Calculated properties

Q: What does HSE06 give for HfYNO2 in I212121, #24 (at 10 gigapascals)?
A: The lattice constant a is 5.566 Å, the lattice constant b is 5.639 Å, the lattice constant c is 7.848 Å, the density is 8.450 g/cm³, the mean distance to the nearest neighbour is 2.095 Å and the shortest distance from Y to its first shell of neighbours is 2.223 Å.

Task: estimate the MACE-MPA-0 (machine-learned potential) result for Zn2Au4ScMg in R-3m, #166 (R-3m ordered phase, 50% dissimilar pairs).
Answer: shear modulus (Hill average) 21.35 GPa, Young's modulus (Hill average) 59.50 GPa, elastic constant C11 142.9 GPa, elastic constant C12 88.52 GPa, elastic constant C13 63.73 GPa and elastic constant C33 126.2 GPa